According to r2SCAN, an O atom (neighbours Ga at 1.80 Å (which has 4 O), Zn at 1.90 Å (4 O), Zn at 2.01 Å (4 O); 1.72 Å from the defect) at an O vacancy (charge +2; the missing O was bonded to 1 In, 1 Ga and 1 Zn; nearest metals Zn at 1.7 Å, In at 2.3 Å, Ga at 2.3 Å, Ga at 3.3 Å and Zn at 3.5 Å) in low-density amorphous InGaZnO4 (4.75 g/cm³) (remark: not checked against measurements; a learned potential made the glass; without the cell's charged background, about 0.2 eV higher per unit of positive charge; with the core hole its sign may differ) has an initial-state O 1s binding-energy shift (relative to its element's mean in the defect-free film) of 0.66 eV and an initial-state O 1s binding-energy shift (relative to the same atom without the defect) of 0.92 eV. At the r2SCAN level, an O atom (bonded to 1 In and 3 Zn; 3.09 Å from the defect) at interstitial H (charge -1; as H on metal; nearest metals Zn at 1.6 Å, Zn at 1.9 Å, In at 2.9 Å, Zn at 3.0 Å and Zn at 3.0 Å) in non-crystalline In-Zn oxide of metal composition In:Zn = 1:3 (remark: not checked against measurements; a learned potential made the glass; usually not the lowest form at this charge; without the cell's charged background, about 0.2 eV higher per unit of positive charge; with the core hole its sign may differ) shows an initial-state O 1s binding-energy shift (relative to its element's mean in the defect-free film) of 0.01 eV and an initial-state O 1s binding-energy shift (relative to the same atom without the defect) of -0.01 eV. According to r2SCAN, an O atom (bonded to 1 Ga and 3 Zn; 2.77 Å from the defect) at an O vacancy holding two H (charge 0; as two H on metals; the missing O was bonded to 1 In, 1 Ga and 2 Zn; nearest metals Zn at 1.7 Å, Ga at 1.9 Å, Zn at 2.3 Å, In at 2.4 Å and Zn at 3.5 Å) in a-InGaZnO (In:Ga:Zn = 1:3:2) (remark: not checked against measurements; a learned potential made the glass; with the core hole its sign may differ) has an initial-state O 1s binding-energy shift (relative to its element's mean in the defect-free film) of 0.67 eV and an initial-state O 1s binding-energy shift (relative to the same atom without the defect) of 0.09 eV. At the r2SCAN level, an O atom (bonded to 3 In and 1 Zn; 2.64 Å from the defect) at interstitial H (charge -1; as H on metal; nearest metals In at 1.9 Å, Zn at 1.9 Å, Zn at 2.4 Å, In at 2.5 Å and Ga at 3.2 Å) in a-InGaZnO (In:Ga:Zn = 5:1:6) (remark: not checked against measurements; a learned potential made the glass; usually not the lowest form at this charge; without the cell's charged background, about 0.2 eV higher per unit of positive charge; with the core hole its sign may differ) shows an initial-state O 1s binding-energy shift (relative to its element's mean in the defect-free film) of 0.16 eV and an initial-state O 1s binding-energy shift (relative to the same atom without the defect) of 0.01 eV. According to r2SCAN, an O atom (neighbours In at 2.05 Å (which has 4 O), In at 2.12 Å (6 O), In at 2.20 Å (5 O); 2.12 Å from the defect) at an O vacancy (charge +2; the missing O was bonded to 4 In; nearest metals In at 2.2 Å, In at 2.5 Å, In at 2.9 Å, In at 3.0 Å and In at 3.6 Å) in In2O3 in the amorphous phase (remark: not checked against measurements; a learned potential made the glass; without the cell's charged background, about 0.2 eV higher per unit of positive charge; with the core hole its sign may differ) has an initial-state O 1s binding-energy shift (relative to its element's mean in the defect-free film) of 0.70 eV and an initial-state O 1s binding-energy shift (relative to the same atom without the defect) of 0.79 eV. According to r2SCAN, an O atom (bonded to 2 Ga and 1 Zn; 3.99 Å from the defect) at interstitial H (charge +1; as a hydroxyl; nearest metals Ga at 2.5 Å, Zn at 2.6 Å, Ga at 2.8 Å, Ga at 3.4 Å and Zn at 3.5 Å) in non-crystalline Ga-Zn oxide of metal composition Ga:Zn = 5:1 (remark: not checked against measurements; a learned potential made the glass; includes a lasting rearrangement of the glass; without the cell's charged background, about 0.2 eV higher per unit of positive charge; with the core hole its sign may differ) has an initial-state O 1s binding-energy shift (relative to its element's mean in the defect-free film) of -0.30 eV and an initial-state O 1s binding-energy shift (relative to the same atom without the defect) of -0.06 eV. According to r2SCAN, an O atom (bonded to 2 In and 2 Zn; 3.77 Å from the defect) at interstitial H (charge -1; as H on metal; nearest metals Zn at 1.7 Å, In at 2.0 Å, In at 3.0 Å, Zn at 3.1 Å and In at 3.5 Å) in a-InGaZnO (In:Ga:Zn = 5:1:3) (remark: not checked against measurements; a learned potential made the glass; usually not the lowest form at this charge; without the cell's charged background, about 0.2 eV higher per unit of positive charge; with the core hole its sign may differ) has an initial-state O 1s binding-energy shift (relative to its element's mean in the defect-free film) of -0.31 eV and an initial-state O 1s binding-energy shift (relative to the same atom without the defect) of -0.13 eV. At the r2SCAN level, an O atom (neighbours Zn at 1.92 Å (which has 4 O), Zn at 1.94 Å (4 O), Zn at 1.96 Å (4 O), In at 2.17 Å (6 O); 2.98 Å from the defect) at an O vacancy (charge 0; the missing O was bonded to 2 In and 2 Zn; nearest metals In at 1.7 Å, Zn at 2.1 Å, In at 2.2 Å, Zn at 2.6 Å and Ga at 3.2 Å) in a-InGaZnO (In:Ga:Zn = 3:1:1) (remark: not checked against measurements; a learned potential made the glass; with the core hole its sign may differ) shows an initial-state O 1s binding-energy shift (relative to its element's mean in the defect-free film) of 0.21 eV and an initial-state O 1s binding-energy shift (relative to the same atom without the defect) of 0.32 eV. According to r2SCAN, an O atom (bonded to 1 In, 1 Ga and 1 Zn; 2.66 Å from the defect) at interstitial H (charge -1; as a hydroxyl; nearest metals Zn at 2.4 Å, Ga at 2.9 Å, In at 2.9 Å, In at 2.9 Å and In at 3.0 Å) in a-InGaZnO (In:Ga:Zn = 2:1:1) (remark: not checked against measurements; a learned potential made the glass; it may ionize in a larger cell; metals trap two of the electrons, and in HSE06 such forms are almost never as stable as charge +1; without the cell's charged background, about 0.2 eV higher per unit of positive charge; with the core hole its sign may differ) has an initial-state O 1s binding-energy shift (relative to its element's mean in the defect-free film) of -0.46 eV and an initial-state O 1s binding-energy shift (relative to the same atom without the defect) of -0.51 eV. At the r2SCAN level, an O atom (bonded to 2 In and 2 Zn; 3.42 Å from the defect) at an O vacancy holding one H (charge +1; as H on metal; the missing O was bonded to 4 In; nearest metals In at 2.0 Å, In at 2.3 Å, In at 2.4 Å, In at 2.4 Å and In at 3.4 Å) in a-InGaZnO (In:Ga:Zn = 3:1:2) (remark: not checked against measurements; a learned potential made the glass; the structure isn't a minimum in HSE06; includes a lasting rearrangement of the glass; without the cell's charged background, about 0.2 eV higher per unit of positive charge; with the core hole its sign may differ) shows an initial-state O 1s binding-energy shift (relative to its element's mean in the defect-free film) of 0.34 eV and an initial-state O 1s binding-energy shift (relative to the same atom without the defect) of 0.13 eV. According to r2SCAN, an O atom (bonded to 3 In and 1 Ga; 3.03 Å from the defect) at an O vacancy (charge 0; the missing O was bonded to 2 In and 1 Ga; nearest metals In at 1.7 Å, In at 1.8 Å, Ga at 2.2 Å, In at 3.6 Å and Zn at 3.8 Å) in a-InGaZnO (In:Ga:Zn = 10:1:1) (remark: not checked against measurements; a learned potential made the glass; it may ionize in a larger cell; with the core hole its sign may differ) has an initial-state O 1s binding-energy shift (relative to its element's mean in the defect-free film) of 0.03 eV and an initial-state O 1s binding-energy shift (relative to the same atom without the defect) of 0.14 eV. At the r2SCAN level, an O atom (bonded to 2 Ga and 2 Zn; 1.78 Å from the defect) at an O vacancy holding one H (charge -1; as H on metal; the missing O was bonded to 2 Ga and 2 Zn; nearest metals Ga at 1.3 Å, Zn at 1.8 Å, Zn at 2.0 Å, Zn at 3.1 Å and Ga at 3.6 Å) in amorphous In-Ga-Zn oxide (In:Ga:Zn = 1:3:6) (remark: not checked against measurements; a learned potential made the glass; metals trap two of the electrons, and in HSE06 such forms are almost never as stable as charge +1; includes a lasting rearrangement of the glass; without the cell's charged background, about 0.2 eV higher per unit of positive charge; with the core hole its sign may differ) shows an initial-state O 1s binding-energy shift (relative to its element's mean in the defect-free film) of -0.07 eV and an initial-state O 1s binding-energy shift (relative to the same atom without the defect) of -0.56 eV. At the r2SCAN level, an O atom (bonded to 3 Ga; 3.65 Å from the defect) at interstitial H (charge +1; as a hydroxyl; nearest metals Ga at 2.4 Å, Zn at 2.5 Å, Zn at 2.5 Å, Ga at 2.7 Å and Ga at 2.8 Å) in amorphous Ga-Zn oxide (Ga:Zn = 2:1) (remark: not checked against measurements; a learned potential made the glass; without the cell's charged background, about 0.2 eV higher per unit of positive charge; with the core hole its sign may differ) shows an initial-state O 1s binding-energy shift (relative to its element's mean in the defect-free film) of -0.20 eV and an initial-state O 1s binding-energy shift (relative to the same atom without the defect) of 0.03 eV. According to r2SCAN, an O atom (bonded to 2 In and 2 Zn; 3.94 Å from the defect) at interstitial H (charge -1; as H on metal; nearest metals In at 1.8 Å, Zn at 2.3 Å, Zn at 2.6 Å, Zn at 2.7 Å and In at 3.2 Å) in non-crystalline In-Zn oxide of metal composition In:Zn = 1:1 (remark: not checked against measurements; a learned potential made the glass; usually not the lowest form at this charge; without the cell's charged background, about 0.2 eV higher per unit of positive charge; with the core hole its sign may differ) has an initial-state O 1s binding-energy shift (relative to its element's mean in the defect-free film) of -0.41 eV and an initial-state O 1s binding-energy shift (relative to the same atom without the defect) of -0.15 eV. At the r2SCAN level, an O atom (bonded to 3 In and 1 Ga; 3.52 Å from the defect) at interstitial H (charge -1; as H on metal; nearest metals Zn at 1.8 Å, In at 1.8 Å, In at 2.8 Å, Ga at 2.9 Å and In at 3.0 Å) in a-InGaZnO (In:Ga:Zn = 4:1:1) (remark: not checked against measurements; a learned potential made the glass; usually not the lowest form at this charge; without the cell's charged background, about 0.2 eV higher per unit of positive charge; with the core hole its sign may differ) shows an initial-state O 1s binding-energy shift (relative to its element's mean in the defect-free film) of -0.06 eV and an initial-state O 1s binding-energy shift (relative to the same atom without the defect) of -0.10 eV. At the r2SCAN level, an O atom (bonded to 3 In and 1 Zn; 2.96 Å from the defect) at interstitial H (charge -1; as H on metal; nearest metals In at 1.9 Å, In at 2.0 Å, In at 2.7 Å, In at 2.9 Å and In at 3.4 Å) in non-crystalline In-Zn oxide of metal composition In:Zn = 5:1 (remark: not checked against measurements; a learned potential made the glass; usually not the lowest form at this charge; includes a lasting rearrangement of the glass; without the cell's charged background, about 0.2 eV higher per unit of positive charge; with the core hole its sign may differ) shows an initial-state O 1s binding-energy shift (relative to its element's mean in the defect-free film) of 0.35 eV and an initial-state O 1s binding-energy shift (relative to the same atom without the defect) of 0.03 eV.